Computed values

According to r²SCAN, Ga on Si's site next to a vacancy of C in 4H-SiC (P63mc) (on the hexagonal site of Si and the quasi-cubic site of C, net spin 1 μB at charge 0 and 0 μB at charge -1, in a metastable form at charge 0) (remark: this method missed its lab check) has a charge-state transition level (0/1-) referenced to the VBM of 2.10 eV and a charge-state transition level (0/1-) under the CBM of 0.50 eV.
According to r²SCAN, a complex of fluorine at the oxygen position and interstitial hydrogen in HfO2 (Pca2_1, no. 29) (in its lowest form at each charge) (remark: the pair may not be bound; not checked against measurements) has a charge-state transition level (2+/0) referenced to the VBM of 2.99 eV, a pressure coefficient of the (+2/0) transition level relative to the valence band maximum of 0 meV/GPa and a pressure derivative of the (+2/0) level depth below the conduction-band minimum of 11 meV/GPa.